Computed values

Task: estimate the HSE06 result for boron-site gallium in CrB-type NbB (on 1 of 14 sublattice sites).
Answer: substitution energy E_sub 2.6 eV

Q: What does PBEsol give for lanthanum-site hafnium in La2IrIn8 (space group Cmmm) (on 1 of 6 sublattice sites)?
A: The substitution energy E_sub is 1.8 eV.

Task: estimate the PBEsol result for oxygen-site sulfur (site 1 of 4) in Ba2MgO3 (space group C2/c) (on 1 of 12 sublattice sites).
Answer: substitution energy E_sub 2.4 eV

Task: estimate the HSE06 result for zirconium-site niobium in Zr2GaN (space group P6_3/mmc) (on 1 of 16 sublattice sites) (remark: doubtful).
Answer: substitution energy E_sub 0.9 eV

Task: estimate the PET-OMat-S (machine-learned potential) result for zinc-site rhodium in chalcopyrite ZnSnAs2 (on 1 of 8 sublattice sites).
Answer: substitution energy E_sub 0.9 eV

Task: estimate the MS-B86bl result for silicon-site vanadium in A15 Mo3Si (on 1 of 8 sublattice sites) (remark: doubtful: it includes the strain energy of another functional's geometry).
Answer: substitution energy E_sub 1.4 eV

Q: What does SOGGA give for Hf substituting for Nb in NbNiB (space group P-62m) (1 in 9) (remark: doubtful: it includes the strain energy of another functional's geometry)?
A: The substitution energy E_sub is -0.2 eV.

Q: What does PET-OMat-S (machine-learned potential) give for Au substituting for Zr in ZrO2 (space group P42/nmc) (1 in 16)?
A: The substitution energy E_sub is 11.7 eV.

Q: What does SCAN+rVV10 give for Bi substituting for Se (site 2 of 6) in HfZr3Se6Te2 (space group P3m1) (1 in 18) (remark: doubtful: it includes the strain energy of another functional's geometry)?
A: The substitution energy E_sub is 2.8 eV.

Task: estimate the PBEsol result for tellurium-site iodine in Y5Ni2Te (space group Fmmm) (on 1 of 4 sublattice sites).
Answer: substitution energy E_sub 1.0 eV

Task: estimate the r²SCAN result for tin-site iron in alpha-SnO (space group P4/nmm) (on 1 of 16 sublattice sites) (remark: doubtful: it includes the strain energy of another functional's geometry).
Answer: substitution energy E_sub 0.6 eV

Task: estimate the PBEsol result for germanium-site silicon (site 3 of 3) in ZrCo6Ge6 (space group Immm) (on 1 of 12 sublattice sites).
Answer: substitution energy E_sub -0.6 eV

Q: What does PBEsol give for aluminum-site ruthenium (site 2 of 2) in D022 TiAl3 (on 1 of 27 sublattice sites)?
A: The substitution energy E_sub is 0.4 eV.

Task: estimate the PBEsol result for silver-site lead (5-fold site) in Ag2HPO4 (space group P3_112) (on 1 of 6 sublattice sites).
Answer: substitution energy E_sub -1.0 eV

Q: What does HSE06 give for oxygen-site bromine (site 2 of 2) in MgSiO3 post-perovskite (space group Cmcm) (on 1 of 36 sublattice sites) (remark: doubtful: it includes the strain energy of another functional's geometry)?
A: The substitution energy E_sub is 11.2 eV.

Task: estimate the PBEsol result for tungsten-site gold in scheelite CaWO4 (on 1 of 8 sublattice sites).
Answer: substitution energy E_sub 13.4 eV

Q: What does HSE06 give for Cd substituting for Ga in MgGaAlO4 (space group C2/m) (1 in 6)?
A: The substitution energy E_sub is 5.2 eV.

Q: What does r²SCAN give for titanium-site tantalum in TiRh3In2 (space group P4/mmm) (on 1 of 4 sublattice sites)?
A: The substitution energy E_sub is 0.9 eV.

Task: estimate the PET-OMat-S (machine-learned potential) result for magnesium-site silver (site 2 of 5) in Mg14InSn (space group P4/mmm) (on 1 of 28 sublattice sites).
Answer: substitution energy E_sub -0.3 eV

Q: What does r²SCAN give for cesium-site rubidium in CsAuH3 (space group I4/mmm) (on 1 of 6 sublattice sites)?
A: The substitution energy E_sub is 0.1 eV.

Q: What does PBEsol give for phosphorus-site arsenic (site 2 of 7) in TaNbMo5P7 (space group P3m1) (on 1 of 21 sublattice sites)?
A: The substitution energy E_sub is 0.9 eV.

Q: What does rMS-RPBEl give for titanium-site zirconium in ZrGa2-type TiAl2 (on 1 of 12 sublattice sites) (remark: doubtful: it includes the strain energy of another functional's geometry)?
A: The substitution energy E_sub is -0.2 eV.

Task: estimate the r²SCAN result for tellurium-site sulfur (site 1 of 2) in Ta2WSe4Te2 (space group P3m1) (on 1 of 8 sublattice sites) (remark: doubtful: it includes the strain energy of another functional's geometry).
Answer: substitution energy E_sub -1.3 eV

Q: What does r²SCAN give for aluminum-site silicon (site 2 of 5) in Ga3Al5As8 (space group Pm) (on 1 of 10 sublattice sites)?
A: The substitution energy E_sub is 2.2 eV.

Task: estimate the AM05 result for C substituting for P (site 1 of 2) in In2Al2NP3 (space group Pmm2) (1 in 12) (remark: doubtful: it includes the strain energy of another functional's geometry).
Answer: substitution energy E_sub 2.5 eV

Task: estimate the r2SCAN+rVV10 result for Zr substituting for Zn in Zn2SiO4 (space group I-42d) (1 in 8).
Answer: substitution energy E_sub -1.2 eV

Q: What does r²SCAN give for Bi substituting for Ge (site 3 of 6) in Ge6Si3C (space group Cm) (1 in 18)?
A: The substitution energy E_sub is 2.0 eV.

Task: estimate the SG4 result for Ge substituting for Sb in La3Sb (space group Pm-3m) (1 in 8) (remark: doubtful: it includes the strain energy of another functional's geometry).
Answer: substitution energy E_sub 1.0 eV

Q: What does HSE06 give for tantalum-site niobium (site 2 of 2) in HfZrTa2Se8 (space group Cm) (on 1 of 4 sublattice sites) (remark: doubtful: it includes the strain energy of another functional's geometry)?
A: The substitution energy E_sub is 0.0 eV.

Q: What does SevenNet-0 (machine-learned potential) give for oxygen-site chlorine (2-fold site) in hexagonal KLiSO4 (on 1 of 24 sublattice sites)?
A: The substitution energy E_sub is 2.3 eV.

Task: estimate the SCAN+rVV10 result for Mg substituting for In in TiIrRhIn (space group I-4m2) (1 in 8) (remark: doubtful: it includes the strain energy of another functional's geometry).
Answer: substitution energy E_sub -0.5 eV

Task: estimate the SevenNet-0+D3(BJ) (machine-learned potential) result for In substituting for Al (next to 4 Sb) in GaAl2PSb2 (space group P3m1) (1 in 18).
Answer: substitution energy E_sub 0.3 eV